Computed values

decomposition of surface-bound CH$_3$CH$_2$I to surface-bound C$_2$H$_5$ and I on Ru(0001) with 2.9 coadsorbed PF$_3$ per nm², lateral cell area: 1.02 nm² by RPBE//rev-vdW-DF2 (remark: not checked against measurements) => reaction energy at infinite separation of the adsorbed species -1.20 eV